## amorphous oxide with a metal composition of In:Ga:Zn = 2:1:2, Zn atom (bonded to 4 O at 1.93 to 2.09 Å), no defects, quench #4
r2SCAN meta-GGA results
remark: such values missed their lab check; a learned potential made the glass
⁶⁷Zn quadrupolar coupling constant C_Q: -27.1 MHz
electric field gradient asymmetry parameter: 0.11

## amorphous In-Ga-Zn oxide (In:Ga:Zn = 5:1:6), Zn atom (bonded to 4 O; 3.86 Å from the defect) at an O vacancy holding one H (charge +1; as H on metal; the missing O was bonded to 1 In, 1 Ga and 1 Zn; nearest metals Zn at 1.8 Å, Ga at 2.0 Å, In at 2.7 Å, Zn at 3.3 Å and Zn at 3.4 Å)
HSE06 on r²SCAN geometries results
remark: such values missed their lab check; a learned potential made the glass
⁶⁷Zn quadrupolar coupling constant C_Q: 29.3 MHz

## low-density a-InGaZnO4 model with ρ = 5.24 g·cm⁻³, Zn atom (bonded to 4 O at 1.90 to 2.10 Å), no defects, quench #8
r²SCAN with semicore states results
remark: such values missed their lab check; a learned potential made the glass
⁶⁷Zn quadrupolar coupling constant C_Q: -23.3 MHz

## amorphous ternary oxide containing indium and zinc in a mole ratio of 1 to 1, Zn atom (bonded to 4 O; 3.54 Å from the defect) at an O vacancy holding one H (charge +1; as H on metal; the missing O was bonded to 3 In and 1 Zn; nearest metals Zn at 1.9 Å, In at 2.2 Å, In at 2.6 Å, In at 2.7 Å and Zn at 2.7 Å)
LAK on r²SCAN geometries results
remark: such values missed their lab check; a learned potential made the glass
⁶⁷Zn quadrupolar coupling constant C_Q: 26.8 MHz